First-principles data

## HCl* on the Mo/N-terminated β-Mo2N(001) surface
RPBE//rev-vdW-DF2 results
remark: the same calculation in rev-vdW-DF2 missed its lab check; some starts fell apart, so it may be short-lived
adsorption energy (negative values indicate binding): 0.04 eV

## GeCl4(ads) on clean Ir(111), coverage 0.98 per nm², intact
rev-vdW-DF2 results
remark: the same calculation in r2SCAN+rVV10 missed its lab check; partly dissociated, with a bond stretched by over 18%; at best metastable, as a reacted form is lower in r2SCAN+rVV10
E_ads (negative for stable adsorption): -2.20 eV

## HCN adsorbed on the ScSi (010) face terminated by scandium and silicon (c axis shortest, b axis longest)
rev-vdW-DF2 results
remark: this method missed its lab check
adsorption energy (negative values indicate binding): -1.78 eV
reaction energy to form it from the gases CH4, NH3 and H2: 1.43 eV

## aniline adsorbed on bare NiAl(110), coverage 1.08 per nm², intact
rev-vdW-DF2 results
remark: the same calculation in r2SCAN+rVV10 missed its lab check
E_ads (negative for stable adsorption): -1.00 eV